First-principles data

Ga3AlP4 (C2221), Pb substituting for Al, 1 in 8 | HSE06 | substitution energy: 3.24 eV
HfRhCuZn (F4̄3m), Nb substitutional on Hf, substitution level 1/8 | PET-MAD-S 1.6 (machine-learned potential) | substitution energy: 0.75 eV
silver indium telluride (Pna2₁), Pb substitutional on In, substitution level 1/8 | r2SCAN+rVV10 (remark: doubtful: it includes the strain energy of another functional's geometry) | substitution energy: 1.11 eV
BaSrZnAl (R3m), K substitutional on Sr, substitution level 1/7 | PBEsol | substitution energy: 0.77 eV
Hg₂OCl (P1̄), In substitutional on Hg (2-fold site), substitution level 1/16 | LDA (remark: doubtful: it includes the strain energy of another functional's geometry) | substitution energy: -0.76 eV
HfTiN₂O (I4mm), Ga substitutional on Ti, substitution level 1/5 | HSE06 (remark: doubtful: it includes the strain energy of another functional's geometry) | substitution energy: 6.05 eV
Cr₂Ir (Fd3̄m), Sb substitutional on Cr, substitution level 1/16 | PBEsol | substitution energy: 2.40 eV
TiMnPtAl (F4̄3m), Ta substitutional on Ti, substitution level 1/8 | HSE06 (remark: doubtful: it includes the strain energy of another functional's geometry) | substitution energy: 1.62 eV